Computed values

1. α-NaFeO2-type lithium nickelate, +0.75% equibiaxial strain in (0001): PW91 mean Fermi velocity 1.584 10⁵ m/s, spin polarisation near the Fermi level 100 %, largest spin moment on one atom 0.788 μB
2. B2 TiOs: GGA-PBEsol (remark: doubtful) mean Fermi velocity 6.857 10⁵ m/s
3. B2 ZrRu [Pm-3m]: r2SCAN meta-GGA (remark: doubtful) mean Fermi velocity 6.773 10⁵ m/s
4. L12 Au3Cu, +2% [001] uniaxial strain, lateral dimensions fixed: r2SCAN+D4 mean Fermi velocity 9.045 10⁵ m/s, energy relative to the unstrained cell 3.548 meV/atom, uniaxial stress, positive in tension 3.625 GPa